Calculated properties

orthorhombic hafnium phosphide HfP2 (space group Pnma, no. 62)
functional: DFT-r2SCAN
net magnetic moment: 0.00 μB per atom